formula, symmetry, method, result, experiment
C13H8Br3CuN2O, Pc, r2SCAN+rVV10, electron DOS mass mde 3.9 m_0; NC (300 K) 1.9e+20 cm^-3; energy separation to the next conduction band 0.00 eV; hole eff. mass 6.9 m_0; hole density-of-states effective mass 8.8 m_0; effective density of states in the valence band at 300 K 6.5e+20 cm^-3, -
C11H12ClN3O, "P-1, no. 2", r2SCAN+rVV10, energy above the hull (EAH) 171 meV/atom; crystal binding energy relative to isolated atoms 4.89 eV atom⁻¹; ρ 1.53 g/cm3, -
PrLiGe, "P-62m, no. 189", r²SCAN, plasma frequency ωp 0.53 eV; root-mean-square Fermi velocity 4.11 ×10⁵ m/s; λ × ρ0 843 ×10⁻¹⁶ Ω m²; smallest principal plasma frequency 0.34 eV; max. plasma freq. 0.78 eV; ρ × λ (best axis) 445 ×10⁻¹⁶ Ω m², -
SnRu, "Pm-3m, no. 221", HSE, calculated VBM–CBM gap 0.00 eV, -
Cu2KH3P2O8F2, "C2/m, no. 12", r²SCAN, average electron effective mass 39.00 m_0, -
W4Ti, "C2/m, no. 12", r²SCAN, shear modulus 109 GPa; Young's modulus E 287 GPa; negative ratio of transverse to axial strain 0.32; ρ 16.4 g/cm3; bulk modulus (K) 268 GPa; AU 0.13, -
MnF3·3H2O, "P21/c, no. 14", r2SCAN+U+rVV10, mean net atomic charge of Mn from Bader analysis 2.02 e; mean net atomic charge of O from Bader analysis -1.26 e; mean net atomic charge of H from Bader analysis 0.65 e; mean net atomic charge of F from Bader analysis -0.73 e, -
gypsum (CaSO4·2H2O), -, r2SCAN+rVV10, band gap pressure coefficient 125 meV/GPa; calculated band gap volume deformation potential -5.03 eV; calculated logarithmic volume derivative of the minimum direct bandgap -5.03 eV; bulk modulus (K) 40.3 GPa, "bulk modulus 42 GPa (gypsum, single crystal, 298 K, adiabatic)"
HfSc3GeSi7, "Pmm2, no. 25", r²SCAN, Fermi-level DOS including spin-orbit effects 0.29 per eV per atom, -
AuPt5, "C2/m, no. 12", r²SCAN, L* 89; CIELAB a* 0.00; yellowness (b*) 4; colour coordinate C* (CIELAB) 4, -
Ti5Pb5O14, "P1, no. 1", r2SCAN+U, mean net atomic charge of Pb from Bader analysis 1.26 e; mean net atomic charge of Ti from Bader analysis 2.25 e; mean net atomic charge of O from Bader analysis -1.25 e, -
ZnAuCa, "Pnma, no. 62", r²SCAN, unscreened free-carrier plasma energy ħω_p 4.99 eV; lowest principal unscreened plasma frequency 4.40 eV; lowest plasmon frequency 8.53 eV; −ε1/ε2 at 633 nm 0.22; solar energy absorption of an opaque layer 32 %; daylight transmittance of a 10 nm film 27 %, -
Y6ZnTe5, C2/m, r2SCAN+rVV10, nearest-neighbour bond length d(Y–Zn) 2.82 Å; nearest-neighbour bond length d(Y–Te) 3.07 Å, -
Ga8Ru3Y3, "Immm, no. 71", r²SCAN, number of 4p electrons per gallium atom in filled states 2.1; barycentre of the filled part of the Ga 4p band referenced to the Fermi energy -3.28 eV, -
ZnC2O4·2H2O, "C2/c, no. 15", r2SCAN+rVV10, number of 2p electrons per oxygen atom in filled states 4.9; mean energy of the filled oxygen 2p states measured from the valence band edge -3.83 eV, -
Fe4MnTi5, "P4/mmm, no. 123", r²SCAN, electric field gradient Vzz at Mn 1.96 ×10²¹ V/m²; EFG asymmetry parameter η at the Mn site 0.00; size of the Mn NMR quadrupolar coupling CQ 15.6 MHz; highest nuclear quadrupole resonance frequency of manganese 4.69 MHz, -
AgGdRbTe3, "Cmcm, no. 63", r2SCAN+rVV10, Ag 4d PDOS at EF (states/eV/Ag atom) 0.30; Gd 5d PDOS at EF (states/eV/Gd atom) 0.17; Gd 4f PDOS at EF (states/eV/Gd atom) 0.053; Te 5s PDOS at EF (states/eV/Te atom) 0.004; Te 5p PDOS at EF (states/eV/Te atom) 1.03, -
NiCr2Se4, C2/m, r²SCAN, band gap pressure coefficient -31.9 meV/GPa; calculated band gap volume deformation potential 2.19 eV; calculated logarithmic volume derivative of the minimum direct bandgap 1.75 eV; d ln M/d ln V 0.46; bulk modulus (K) 68.6 GPa, -
BiCaSr2P, "P4/mmm, no. 123", r2SCAN+rVV10, energy above the hull (EAH) 119 meV/atom; crystal binding energy relative to isolated atoms 3.55 eV atom⁻¹; ρ 4.26 g/cm3; ΔHf (incl. SOC) -1.101 eV atom⁻¹, -
CeTl2Br6, "R-3, no. 148", r2SCAN+rVV10, electron DOS mass mde 38 m_0; NC (300 K) 5.8e+21 cm^-3; energy separation to the next conduction band 0.16 eV; hole eff. mass 3.7 m_0; hole density-of-states effective mass 11 m_0; effective density of states in the valence band at 300 K 9.7e+20 cm^-3, -
Al3YLa2, "Cmmm, no. 65", r²SCAN, mean atoms-in-molecules (AIM) basin volume for La 25.2 Å3; mean atoms-in-molecules (AIM) basin volume for Y 18.1 Å3; mean atoms-in-molecules (AIM) basin volume for Al 29.6 Å3, -
RaPbF6, R-3, r²SCAN, shear modulus 22.0 GPa; Young's modulus E 55.5 GPa; negative ratio of transverse to axial strain 0.26; ρ 7.14 g/cm3; bulk modulus (K) 38.2 GPa; AU 1.5, -
La2Pd4AgSb3, P-4m2, r²SCAN, imaginary part of the dielectric constant due to interband transitions at 3 eV 11; imaginary part of the dielectric constant due to interband transitions at 5 eV 6.7, -
FeNbGe, "P4/nmm, no. 129", r²SCAN, magnetic moment per atom 0.00 μB per atom, -
PaCa2Li3Se6, "C2/m, no. 12", r²SCAN, splitting of the top two valence bands 0.10 eV, -
Al2Pt9Sb, "P4/mmm, no. 123", r²SCAN, Fermi-level DOS including spin-orbit effects 0.43 per eV per atom, -
Pt2PdMn, "I4/mmm, no. 139", r²SCAN, L* 85; CIELAB a* 0.00; yellowness (b*) 1; colour coordinate C* (CIELAB) 1, -
Cd2SO6H2, "P21/c, no. 14", r²SCAN, electron DOS mass mde 0.43 m_0; NC (300 K) 7e+18 cm^-3; energy separation to the next conduction band 1.84 eV; hole eff. mass 5.4 m_0; hole density-of-states effective mass 6.5 m_0; effective density of states in the valence band at 300 K 4.2e+20 cm^-3, -
Sn2MgTl2S6, "C2/m, no. 12", r2SCAN + spin-orbit coupling, magnitude of the valence-band spin splitting 0.00 meV; VB spin-splitting coefficient α 0.00 eV Å; magnitude of the conduction-band spin splitting 0.00 meV; spin-splitting coefficient αCB 0.00 eV Å, -
ZnAu5Sc4, "P4/mmm, no. 123", r²SCAN, Fermi-level DOS including spin-orbit effects 0.48 per eV per atom, -
Al2Zn2Cu3, "R-3m, no. 166", r²SCAN, ΔEf -0.15 eV atom⁻¹, -
Zr2HfP, "Cmcm, no. 63", r²SCAN, number of 5d electrons per hafnium atom in filled states 3.0; barycentre of the filled part of the Hf 5d band referenced to the Fermi energy -1.65 eV; number of 4d electrons per zirconium atom in filled states 3.1; barycentre of the filled part of the Zr 4d band referenced to the Fermi energy -1.84 eV; number of 3p electrons per phosphorus atom in filled states 3.7; barycentre of the filled part of the P 3p band referenced to the Fermi energy -4.13 eV, -